r²SCAN+U+rVV10 run on Co(BF4)2 in C2/c finished: rms displacement at 298 K (Co, a) = 0.129 Å, rms displacement at 298 K (Co, b) = 0.143 Å, rms displacement at 298 K (Co, c) = 0.115 Å, rms displacement at 298 K (B, a) = 0.131 Å, rms displacement at 298 K (B, b) = 0.139 Å, rms displacement at 298 K (B, c) = 0.125 Å
r²SCAN+U run on tetragonal CaMg6VO8 in P4/mmm finished: vibrational free energy (50 K) = 68 meV/atom, vibrational free energy (100 K) = 68 meV/atom, vibrational free energy (200 K) = 62 meV/atom, vibrational free energy (298 K) = 50 meV/atom, vibrational free energy (600 K) = -25 meV/atom, vibrational free energy (1000 K) = -179 meV/atom
PBEsol on HSE06 bands run on 2H delafossite YCuO2, n-type carriers finished: conductivity mass at 300 K (a) = 0.73 m_e, conductivity mass at 300 K (c) = 0.94 m_e
r2SCAN meta-GGA run on hexagonal PrNiIn in P-62m finished: highest mode slope = 4.8 cm-1/GPa, highest mode Gruneisen parameter = 2.16, least Gruneisen parameter of modes from 50 cm-1 = 1.3, bulk modulus = 82 GPa